Q: What does HISS give for the Si vacancy in zinc-blende SiGe (F-43m) (an ordered alloy, net spin 2 μB at charge 0 and 3 μB at charge -1, in a metastable form at charge 0) (remark: the spin is unsure)?
A: The offset ΔQ of the potential energy curve minima for charge states 0 and -1 is 2.19 amu^½ Å and the max. atomic displacement, 0/-1 is 0.11 angstrom.

Task: estimate the r²SCAN+rVV10 result for the reaction CH3* + H* → CH4(g) (recombinative desorption) at the two atoms of one dimer (Ge-CH3 and Ge-H) on otherwise clean Ge(001)-2×1 (2.56 nm² cell).
Answer: zero-point correction to the activation barrier -0.10 eV and change in zero-point energy on reaction to the separated products 0.02 eV

Q: What does optB88-vdW//rev-vdW-DF2 give for CCH2CH2CCCHCHC(ads) on Ir(111) (remark: the same calculation in rev-vdW-DF2 missed its lab check)?
A: The formation energy w.r.t. CH4(g) + H2(g) is 6.93 eV.

Q: What does r²SCAN-D4//ωB97X-D3(BJ) give for gaseous ZrI2 (name: zirconium diiodide) (remark: not checked against measurements; probably a little low, as the bonds to iodine come out too short)?
A: The EA_v is 1.37 eV.